DFT results

We ran PET-OMat-S (machine-learned potential) on Zr$_2$TeSe [#74] (remark: doubtful: it includes the strain energy of another functional's geometry) and found that its excess enthalpy over a mechanical mixture of P4/nmm ZrTe and P4/nmm ZrSe is 12.04 meV/atom.